DFT results

| formula | case | method | remark | transition level above valence band of amorphous La2O3 (0/-1) [eV] |
|---|---|---|---|---|
| interstitial H near the interface of amorphous La2O3 on amorphous SiO2 | 4.0 Å into the amorphous La2O3 from interface 1, bonded to 1 La + 1 O at charge +1, bonded to 3 La at charge -1 | HISS | one site in one model; a metastable level in HSE06; includes a wider rearrangement of the stack; the H stays a proton, with its electrons on the stack's own atoms; a charge may be bound only by the small cell; the same calculation in HSE06 missed its lab check | 3.12 |